Calculated properties

With r²SCAN, we obtain for La2NiInO6 (P21/c) a ρ of 7.04 g/cc, an energy above the lowest-energy combination of other phases of 38 meV atom⁻¹ and an atomization energy per atom of 5.80 eV atom⁻¹. Calculations on YRhWO6 (P21/c) with r2SCAN+rVV10 yield a ρ of 7.47 g/cc, an energy above the lowest-energy combination of other phases of 0 meV atom⁻¹ and an atomization energy per atom of 6.44 eV atom⁻¹.